Compound & Symmetry & Theory & ΔH$_{f}$ [eV atom⁻¹] \\
\hline
CuBO$_{2}$ delafossite & - & DFT-r2SCAN & -1.1 \\
trigonal SrEu(CO$_{3}$)$_{2}$ & P3m1, #156 & DFT-r2SCAN & -2.4 \\